DFT results

compound	case	theory	longest Dy bond length in the first coordination shell [Å]	relative change in the (010) interplanar spacing [%]
M'-TaDyO4	+2% biaxial strain in the (010) plane	PBEsol	2.485	-1.859